TM predicts that C_{N} (site 1 of 4) in rhombohedral AlN₇Sc₆ in R3̄m (with 4.76% carbon) has a calculated energy of the lowest unoccupied state relative to the highest occupied state of 0.000 eV. CAM-B3LYP predicts that V_{Zn}× (site 4 of 4) in orthorhombic ordered Cd₀.₁₂₅Zn₀.₈₇₅O in Pmm2 (32 atoms/cell) has a calculated energy of the lowest unoccupied state relative to the highest occupied state of 2.362 eV, a net spin magnetization integrated over the cell of 2 Bohr magnetons and a max. atomic spin moment ms of 0.693 Bohr magnetons. AK13 predicts that Pt_{Sb} in rhombohedral Sb₂SnTe₄ in R3̄m (with 12.5% platinum) has a calculated energy of the lowest unoccupied state relative to the highest occupied state of 0.000 eV. vdW-DF2 gives Ir substituting for Hg in cinnabar (HgS) in P3221 (1 in 12) a calculated energy of the lowest unoccupied state relative to the highest occupied state of 0.154 eV.